Benchmark for gordonite (MgAl2(PO4)2(OH)2·8H2O)

### Density
| source | value | notes |
|---|---|---|
| DFT-r2SCAN | 2.25 g/cm³ | calculated |
| experiment | 2.23 g/cm³ | gordonite |
| experiment | 2.22 g/cm³ | gordonite, triclinic, calculated from X-ray cell |